Simulation summary

## Al7GeMg4 (space group C2), close pair
DFT-PBEsol results
DOS within ~0.4 eV of E_F: 0.428 states/eV per atom

## Zr6N5 (space group C2/m)
r²SCAN+D3(BJ)-ATM results
DOS within ~0.4 eV of E_F: 0.362 states/eV per atom

## Li2OsCl6 (space group R-3), Zn substituting for Li, 1 in 8
r²SCAN+rVV10 results
DOS within ~0.4 eV of E_F: 0.294 states/eV per atom
degree of spin polarisation around E_F: -97.34 %
cell spin magnetic moment: 7 Bohr magnetons
highest spin magnetic moment among all atomic sites: 1.175 Bohr magnetons

## IrLaNSi (space group P4/nmm), phosphorus substitutional on nitrogen, 1 in 8
HSE12s+SOC results
DOS within ~0.4 eV of E_F: 0.219 states/eV per atom

## Ta3W2Mo4 (space group P-3m1), neutral W vacancy, 36-atom cell
optB88-vdW results
DOS within ~0.4 eV of E_F: 0.658 states/eV per atom

## C8MoSi3Ta4 (space group P3m1), neutral carbon vacancy (site 4 of 8), 48-atom cell
r²SCAN+SOC results
DOS within ~0.4 eV of E_F: 0.384 states/eV per atom

## Pd7Te (space group Fm-3m), Pt substituting for Pd (next to 10 Pd and 2 Te), 14.3% Pt
optB86b-vdW results
DOS within ~0.4 eV of E_F: 1.214 states/eV per atom

## Ni7Cu5 (space group Pmm2), Al substituting for Ni (site 3 of 5), 1 in 21
r²SCAN+rVV10 results
DOS within ~0.4 eV of E_F: 0.858 states/eV per atom
degree of spin polarisation around E_F: -56.82 %
cell spin magnetic moment: 10.36 Bohr magnetons
highest spin magnetic moment among all atomic sites: 0.697 Bohr magnetons

## Ag4Pt3 (space group R3), gold substitutional on silver (site 1 of 2), 1 in 16
r²SCAN+SOC results
DOS within ~0.4 eV of E_F: 0.582 states/eV per atom

## Ta5NbC6 (space group P-3m1), Mo substituting for Nb, 1 in 4
DFT-HSE06 results
DOS within ~0.4 eV of E_F: 0.247 states/eV per atom

## AgPd2Sn (space group P4/mmm), gold substitutional on palladium (next to 8 Pd and 4 Sn), 1 in 16
DFT-HSE06 results
DOS within ~0.4 eV of E_F: 0.406 states/eV per atom

## GaRhV2 (space group I4/mmm), zinc substitutional on gallium, 1 in 8
DFT-PBEsol results
DOS within ~0.4 eV of E_F: 0.786 states/eV per atom